Simulation summary

Within r2SCAN meta-GGA, a Zn atom (bonded to 4 O; 3.68 Å from the defect) at an O vacancy holding two H (charge 0; as two H on metals; the missing O was bonded to 2 Ga and 1 Zn; nearest metals Ga at 1.9 Å, Zn at 2.1 Å, Ga at 2.5 Å, Ga at 3.1 Å and Zn at 3.4 Å) in amorphous InGaZnO4 (remark: not checked against measurements; a learned potential made the glass; with the core hole its sign may differ) is found to have a ΔE_B(Zn 1s, initial state) with respect to the pristine-film Zn average of 0.03 eV and an initial-state Zn 1s core-level binding energy shift relative to the same atom in the defect-free structure of -0.07 eV.